shorted Hf₀.₅Zr₀.₅O₂-based FeCAP (Pca21 phase, (111) orientation) with Ir(111) electrodes, 6 cation planes thick, ordered alloy, fcc Ir strained to fit the film, abrupt single-domain model, polarization counted from cubic fluorite, with 1/2 N added for each outermost cation at its top interface
functional: PBEsol on r2SCAN+rVV10 geometries
remark: not checked against measurements
ΦBn(P↑) − ΦBn(P↓), averaged over both interfaces: -0.32 eV
energy difference between polarization states (up minus down): -0.12 J/m²

clean (100) face of germanium with p(2×2)-ordered buckled dimers, band of the antisymmetric N-C stretch of CH3 bonded to N (one mode per cell) at the reacting site after the step SiMe3(NMe2) → SiMe3* + NMe2*, computational cell 1.3 nm² in area
functional: GGA-PBEsol
remark: not checked against measurements; the product may have lower forms; rough, from few k-points
total in-plane IR intensity per cell (both components added): 180 km/mol

diamond cubic Si in Fd-3m, Ge on Si's site next to interstitial F, net spin 1 μB at charge 0 and 0 μB at charge -1, in a metastable form at charge 0
functional: HISS
remark: one charge is never the lowest (negative U); the pair isn't bound at some charges; such barriers missed their lab check, and real ones can be far lower
classical e⁻ capture barrier (CCD curve crossing, q_initial = 0): 1.00 eV

amorphous In-Ga-Zn oxide (In:Ga:Zn = 4:1:1), O atom (bonded to 3 In; to 4 In without the defect; 3.20 Å from the defect) at an O vacancy holding two H (charge +2; as one H on metal and a hydroxyl; the missing O was bonded to 3 In; nearest metals In at 2.1 Å, In at 2.1 Å, In at 2.2 Å, In at 3.0 Å and In at 3.5 Å)
functional: HSE06 on r2SCAN geometries
remark: such values missed their lab check; a learned potential made the glass; the structure isn't a minimum in HSE06
¹⁷O NMR quadrupolar coupling parameter C_Q: 4.04 MHz

amorphous Ga-Zn-O with Ga:Zn = 1:1, O atom (bonded to 2 Ga and 2 Zn; 3.02 Å from the defect) at an O vacancy with one H 2.4 Å away (charge -1; as H on metal; the missing O was bonded to 1 Ga and 2 Zn; the metals nearest to the vacant site are Ga at 1.4 Å, Zn at 1.6 Å, Zn at 1.7 Å, Ga at 3.3 Å and Ga at 3.4 Å)
functional: r²SCAN
remark: such values missed their lab check; a learned potential made the glass; metals trap two of the electrons
¹⁷O NMR quadrupolar coupling parameter C_Q: -3.32 MHz
electric field gradient asymmetry parameter: 0.57

gaseous BBr3(OMe2), name: tribromo(dimethyl ether)boron
functional: binary-encounter-Bethe (BEB) theory on G0W0 levels//ωB97X-D3(BJ)
remark: not checked against measurements
total cross section for ionization by electron impact at 70 eV: 22.8 Å²
total cross section for ionization by electron impact at 100 eV: 21.6 Å²
total cross section for ionization by electron impact at 200 eV: 16.5 Å²
total cross section for ionization by electron impact at 500 eV: 9.44 Å²
total cross section for ionization by electron impact at 1000 eV: 5.65 Å²

Ga₂O₃ in the amorphous state, O atom (bonded to 4 Ga at 1.89 to 2.30 Å), no defects, quench #7
functional: r²SCAN
remark: such values missed their lab check; a learned potential made the glass
¹⁷O NMR quadrupolar coupling parameter C_Q: 2.86 MHz
electric field gradient asymmetry parameter: 0.70

clean GaAs(001)-c(4×4)β, neutral Te atom on As's site, 1.28 nm² cell
functional: r2SCAN+rVV10
average bond length between Te in the outermost atomic layer and its host neighbors: 2.72 Å
mean length of the Te atom's bonds to the host (in the second atomic layer (a fourfold site next to two anions)): 2.79 Å
mean length of the Te atom's bonds to the host (in the second atomic layer (a threefold site next to one anion)): 2.75 Å
mean Te-host bond length in the third subsurface layer: 2.72 Å
d_avg of the Te–host bonds with Te in atomic layer 6: 2.67 Å
mean length of the Te atom's bonds to the host (in the eighth atomic layer): 2.69 Å

hafnium carbide in Fm-3m, vacancy-assisted Pd migration, substitutional on the C site, paired with V_C
functional: PBEsol on r2SCAN geometries
remark: not checked against measurements; activation energies built on it missed their lab check
migration barrier in all three dimensions: 3.49 eV
E_saddle,max (solute hops) − E_min (solute–vacancy pair): 1.82 eV

AlN:Ti,C (rock salt, Ti cation fraction 2.08%, C anion fraction 2.08%), fully relaxed Al₄₇TiCN₄₇ supercell, one special quasi-random structure
functional: r2SCAN+rVV10
V per cation: 16.54 Å3

originally bare monoclinic HfO₂(-111) on which O has been replaced by 2 Br at 0.8 per nm², recoil ejection of HfBr from the surface, outward kick normal to the surface on all of HfBr including shared ligands, 6 Hf-O and 1 Br-Hf bonds to the surface, Hf 2.67 Å below the highest atom, A = 1.31 nm², T = 0 K
functional: r²SCAN
mean hafnium-oxygen bond length to the surface before the kick: 2.12 Å
interatomic distance in the Br–Hf bond to the surface before momentum transfer: 2.71 Å
pre-kick Hf-Br bond length in the group: 2.85 Å
total QTAIM charge of the group prior to recoil: 1.92 e
q_Bader of the kicked Hf (before the kick): 2.58 e
average Bader charge on the bonded Hf neighbours prior to recoil: 2.58 e

cubic strontium titanate, Rh at the Sr position (Rh_Sr)
functional: DD-RSH-CAM
dNN(Rh–O) at q = 0: 2.12 Å
off-center displacement of Rh (charge state 0): 0.96 Å
dNN(Rh–O) at q = -1: 2.06 Å
off-center displacement of Rh (charge state -1): 1.65 Å

diffusion of the interstitial O along the coincidence interface of C54 TiSi2(001) with Ti-terminated TiN(111), matched at 7:19 surface cells, rotated by 4.2°, TiN strained by -3.1% and -3.6%, with a the shortest axis and c the longest
functional: RPBE
remark: the same calculation in r2SCAN missed its lab check; an idealized interface; the host has moments that may be an artifact; not relaxed in its magnetic state; the interface was relaxed in a higher electronic state
E_seg relative to the same defect in bulk TiSi₂ (negative = bound): -2.59 eV

α-cristobalite SiO₂(101) surface with 4.9 single silanol groups per nm², band of the Hf-O stretch of OH bonded to Ga and Hf (mixed with the skeletal bend at Ga bonded to two C and two O; one mode per cell) at the reacting site after the step Hf-O-H* + GaMe3 → Hf-O-GaMe2* + CH4 (earlier: HfCl4 binds at O-H and loses Cl as HCl, then H2O replaces the grafted group's Cl with OH, releasing HCl (three times)), computational cell 1.6 nm² in area
functional: GGA-PBEsol
remark: the product may have lower forms
average interatomic distance in the bonds that stretch: 2.021 Å

amorphous InGaZnO_x (In/Ga/Zn molar ratio 1/4/1), O atom (bonded to 2 In and 1 Ga; 3.34 Å from the defect) at an O vacancy holding one H (charge +1; as H on metal; the missing O was bonded to 1 In and 2 Ga; nearest metals Ga at 1.8 Å, Ga at 1.9 Å, In at 2.4 Å, Ga at 3.2 Å and Ga at 3.5 Å)
functional: r²SCAN
remark: such values missed their lab check; a learned potential made the glass
¹⁷O NMR quadrupolar coupling parameter C_Q: 5.39 MHz
electric field gradient asymmetry parameter: 0.21

amorphous In-Ga-Zn oxide (In:Ga:Zn = 1:3:2), Zn atom (bonded to 4 O; 3.76 Å from the defect) at interstitial H (charge -1; as H on metal; nearest metals Zn at 1.8 Å, In at 2.0 Å, Zn at 2.0 Å, Ga at 3.1 Å and Zn at 3.6 Å)
functional: LAK on r2SCAN geometries
remark: such values missed their lab check; a learned potential made the glass; usually not the lowest form at this charge; includes a lasting rearrangement of the glass
QCC C_Q for Zn-67: 14.5 MHz

cubic diamond (carbon), Al–C defect pair (Al_C–Cᵢ), charge -2, spin 1/2, about Cs symmetry, nucleus: C with 3 C at 1.32 to 1.40 Å, part of the defect and with the most spin
functional: r2SCAN on HSE06 geometries
site spin magnetisation (Voronoi-cell integration): 0.657 electrons

vacancy-compensated Ga-doped ZrO₂ (monoclinic, P21/c) with 6.25% Ga on cation sites and 1.56% vacancies on O sites, polar-phase (001) in-plane lattice, ε∥ = +1%, this phase in its lowest-energy epitaxial orientation, single quasirandom Zr₃₀Ga₂O₆₃ supercell
functional: r²SCAN
remark: not checked against measurements
film energy relative to the polar orthorhombic phase (Pca2_1) film: -45.1 meV per formula unit

HZO in Pc, S at the O position (S_O), ferroelectric orthorhombic phase with alternating (001) planes of Hf and Zr, q = +3, S = 1/2, at the O site neighboring 2 Hf and 1 Zr at 2.11 Å on average, near-C1 symmetry
functional: HSE
remark: this charge is never the stable one
total spin-up minus spin-down population of the Hf atoms: 0.09 electrons
total spin-up minus spin-down population of the O atoms: 0.46 electrons
total spin-up minus spin-down population of the S atoms: 0.44 electrons
total spin-up minus spin-down population of the Zr atoms: 0.01 electrons

5-coordinated surface site of ScF₃ (100), reaction Sc(N2H4)* + N2H4(g) → Sc(N2H4)2* at a top Sc atom (originally bonded to 5 F), periodic surface cell, 1.62 nm² in area
functional: r2SCAN+rVV10
remark: not checked against measurements; a state may be metastable; includes a rearrangement of the surface
reaction energy of the ligand's uptake: -1.20 eV

rutile germanium dioxide in P4₂/mnm, vacancy on the O sublattice, charge state 0, defect concentration 1×10²⁰ cm⁻³, T = 300 K, within the RTA
functional: PBEsol (partly with r2SCAN force constants) + T-matrix and Boltzmann transport
remark: the same calculation in r2SCAN missed its lab check; a lower structure may have been missed; this charge state may not be the stable one
frequency at which the cumulative κL reaches 50% of its total: 4.2 THz
phonon mean free path (MFP) at which cumulative κ reaches 50% of the total: 26 nm

Mo(CO)6 adsorbed on GaN(0001), with OH on three in four of the top Ga atoms and H2O on the rest, coverage 0.95 per nm², intact
functional: RPBE-D3//r2SCAN+rVV10
remark: not checked against measurements; the slab has an unscreened polarization field; the surface is metastable, as it has a lower form
binding energy to the surface (negative if bound): -0.36 eV

bare Re(0001), ordered monolayer of the thiol C12H26S (R-SH → RS* + ½ H2, R = dodecyl), 4.36 molecules per nm², 2 per cell
functional: BEEF-vdW on rev-vdW-DF2 geometries
remark: this kind of calculation missed its lab check; such changes were mostly too negative
Φ_coated − Φ_uncoated: -1.52 eV

bare wurtzite ZnO(10-10), reacted hexafluoroacetylacetone (enol) (split into C5HF6O2 (on Zn) and H (on O)), coverage 0.75 per nm²
functional: r2SCAN on r2SCAN+rVV10 geometries
remark: other products may be lower
E_vac(with adsorbate) − E_vac(without adsorbate): 0.03 eV